Computed values

Compound	Symmetry	Method	Remark	Result
CsSmMnSe₃	Cmcm	Boltzmann equation in r2SCAN+rVV10	without scattering by spins	ratio of κ_L in the most conductive direction to that in the least conductive at 300 K (Boltzmann transport, r²SCAN) 3.41; 300 K lattice thermal conductivity (LTC) in the lowest-κ direction from r2SCAN Boltzmann transport calculations 0.66 W m⁻¹ K⁻¹; average κ_lat (r2SCAN+vdW, 300 K) 1.41 W m⁻¹ K⁻¹
ZrSeS	P3m1	TASK	-	theoretical smallest vertical gap minus fundamental gap at the TASK level 0.61 eV